1. Zn9Se8Cl2 [Pm]: r2SCAN+rVV10 net moment 0.00 μB/atom